| Compound | System | Method | Remark | Surface stress along the cell's 4.93 Å edge (positive if tensile) [N/m] | Surface stress perpendicular to the cell's 4.93 Å edge (positive if tensile) [N/m] | Magnitude of the shear surface stress along the cell's 4.93 Å edge [N/m] |
|---|---|---|---|---|---|---|
| a free-standing (100) film of 6 cation layers cut from antipolar orthorhombic (Pbca) ZrO2 | indexed on a 10.1 × 5.3 × 5.1 Å cell, at -3% biaxial strain, bare | r2SCAN+rVV10 | not checked against measurements; it may have no barrier to the lower form; only metastable | 3.61 | 5.84 | 0.41 |